Formula; Space group; System; Functional; Remark; Result
H_Ru in Ru(10-11) (site depth 2.3 Å); -; H relaxed to one side of the vacancy, including the energy of vacancy formation; rev-vdW-DF2; this method missed its lab check on pure metals; "E_sub(H_Ru), references ½ H2 gas and solid Ru 2.61 eV; E_seg (vs. equivalent site 4.4 Å deep, negative when this site is preferred) 0.01 eV"
unsupported (010) nanosheet comprising 6 cationic layers of orthorhombic Pca21-ZrO2; -; c as the polar axis, adsorbate-free 2×1 supercell of area 54 Å² containing 2 Gd_Zr and 1 V_O, dopants in the second cation layer from the surface; one-shot HSE06 on r2SCAN+rVV10 orbitals and geometries; "not checked against measurements; the doped film is only metastable; the k-mesh can miss a band edge; 4f levels left out"; "ionization potential (IP) at the face nearest the dopants 8.74 eV; ionisation potential of the surface furthest from the dopants 8.45 eV; χ (dopant-side surface) 3.83 eV; electron affinity of the far surface 3.53 eV; theoretical Eg (counting any surface states) 4.92 eV"
TaN; Fm-3m; free-standing 0.44 nm thick (100) film, 2 atomic layers; r2SCAN; -; DOS at EF 0.524 states/(eV atom)
bare monoclinic HfO2(001); -; "surface O atom (bonded to 3 Hf; 2.7 Å below the adsorbate-free surface's top heavy atom) beside intact adsorbed SiMe3(NMe2), coverage 0.95 per nm²"; HSE06 ΔSCF on r2SCAN+rVV10 geometries; "its lab check passed, but had no case like this; the surface is metastable, as it has a lower form; a bond of the surface opens"; "O 1s core-level binding energy (CLBE, from the surface's pre-adsorption vacuum level, aligned to one measured peak) 535.72 eV; O 1s relative binding energy (substrate line set to zero) -0.32 eV"
wurtzite GaN; P63mc; Li on Ga's site next to Zn on Ga's site, in its lowest form at each charge; HSE06; not checked against measurements; "change in defect formation energy at -1.5% volumetric strain under hydrostatic deformation, charge state -1, Fermi level at the VBM 90 meV; change in defect formation energy at +1.5% volumetric strain under hydrostatic deformation, charge state -1, Fermi level at the VBM -101 meV; change in defect formation energy at -2% biaxial strain in the (001) plane for charge state -1, with the Fermi level at the VBM 123 meV; change in defect formation energy at +2% biaxial strain in the (001) plane for charge state -1, with the Fermi level at the VBM -374 meV; strain-induced shift in formation energy for the lowest-energy defect orientation, uniaxial stress along [100], -1% strain, q = -1, EF = E_VBM -24 meV; strain-induced shift in formation energy for the lowest-energy defect orientation, uniaxial stress along [100], +1% strain, q = -1, EF = E_VBM -90 meV"
hydroxylated α-Al2O3(0001), with 15.3 bridging OH per nm²; -; "reaction O-Ta(NtBu)(NEt2)2* + H2O → O-Ta(NtBu)(NEt2)(OH)* + HNEt2 (co-reactant's ligand exchange; following O-H* + Ta(NtBu)(NEt2)3 → O-Ta(NtBu)(NEt2)2* + HNEt2; the grafted Ta is bonded to one O and two OH of the surface), 1.37 nm² cell"; rev-vdW-DF2//r2SCAN+rVV10; not checked against measurements; "ΔE_rxn (separated reactants → separated products) -0.34 eV; reaction energy ΔE at the best site sampled, with reactants and products at infinite separation -0.83 eV; net energy change for adsorption plus surface reaction, starting from separated reactants and excluding product desorption -0.04 eV"
w-AlN; -; Mo(Al), +1 charge state with 2 unpaired e⁻; PBEsol (partly with r2SCAN force constants) + T-matrix; "not checked against measurements; the defect's scattering is probably a little low; a charged defect's resonance can depend on the cell's size; leaves out scattering by the defect's spin or reorientation"; minimum resonant phonon-scattering frequency, sharp or broad, from the phase shifts δ(ω) 3.1 THz
shorted metal-ferroelectric-metal structure of Pca2_1 ZrO2(001) with Ti-terminated TiN(111) as top and bottom electrodes; -; 8 cation planes thick, rock-salt TiN strained to fit the film, abrupt single-domain model, polarization counted from cubic fluorite, polarized from bottom to top, with one O moved from the film's outermost layer into the electrode at the bottom interface, one per 80 Å², neutral cell, planes counted from the interface that the polarization points away from; r2SCAN+rVV10; "not checked against measurements; an electrode reconstructed; the defect may be spread over several sites"; "cation ⟨q_Bader⟩ in cation layer 7 2.64 e; cation ⟨q_Bader⟩ in cation layer 8 1.90 e"
bare bixbyite In2O3(111) slab; -; "etch step *OH + *OH → *O + H2O(g) (H2O forming from OH and a neighbouring OH; once the site has reacted with 2 HBr), simulation cell of 1.78 nm²"; RPBE//r2SCAN+rVV10; "not checked against measurements; the initial surface may have a lower form; the product is barely a minimum"; backward activation energy Ea,b (adsorbed products as reference) 0.04 eV
Zr(N(CH3)2)4 on a clean Al(111) slab; -; intact molecule, surface coverage 0.91 nm^-2; r2SCAN+rVV10; some Bader basins are ill defined; adsorbate net charge from Bader analysis -0.63 e
elementary step NiCl2* → NiCl* + Cl* on NiSi(111) (Ni/Si termination) precovered with 6.9 Cl nm⁻²; -; in-plane cell area 1.16 nm²; harmonic transition-state theory on r2SCAN+rVV10//rev-vdW-DF2; "the same calculation in rev-vdW-DF2 missed its lab check on clean surfaces' barriers; the saddle has no imaginary mode on a rigid slab; the layer rearranges into a higher form than its reference, and a lower one may exist"; decadic logarithm of the reactive sticking coefficient at 300 °C in the absence of blocking by the layer 0.0
aqueous reaction CH3C(O)OOH + H16GeOSi9 (SMILES O[Si]12[SiH2][SiH]3[SiH2][SiH]([SiH2][SiH]([SiH2]3)[GeH2]1)[SiH2]2) → CH3COOH + H16GeO2Si9 (SMILES O[Si]12[O][GeH2][SiH]3[SiH2][SiH]([SiH2][SiH]([SiH2]3)[SiH2]1)[SiH2]2); -; in pure water, 1 M undissociated molecules, continuum solvation only; ωB97M-V/C-PCM//B3LYP-D4; checked against only a few measurements; ΔrG(25 °C) -426.2 kJ mol⁻¹
GaAl3P4; P-43m; interstitial Mg, an ordered alloy; HSE06; -; "shortest Mg–P bond length, q = +2 2.42 Å; shortest Mg–P bond length, q = 0 2.41 Å"
the reaction CH3CH(CH3)NC(CH2)NC(CH2)CH3* → CH3C(CH2)NC(CH2)NC(CH3)CH3* + H* on Al/Cu-terminated η2-CuAl(001) (axes b < c < a); -; -; rev-vdW-DF2; this method missed its lab check; activation energy from the adsorbed reactant 1.28 eV
Si(100)-(2×1), with one H on each dimer atom; -; "band of the skeletal bend at N bonded to two C and Mo (mixed with the skeletal bend at Mo bonded to three N and Si; Mo-N stretch of N bonded to two C and Mo; one mode per cell) at the reacting site after the step Si-H* + Mo(NtBu)2(NMe2)2 → Si-Mo(NtBu)2(NMe2)* + HNMe2, 1.2 nm² cell"; PBEsol; "not checked against measurements; the product may have lower forms; less sure, as it couples to atoms that were held"; IR intensity per cell with the field normal to the surface 0.0 km/mol
gas-phase dissociative electron attachment e⁻ + TeMe(OtBu) → Te(OtBu)⁻ + CH3; -; -; B2GP-PLYP-D3(BJ)//ωB97X-D3(BJ); not checked against measurements; thermodynamic threshold (T = 0 K) 0.39 eV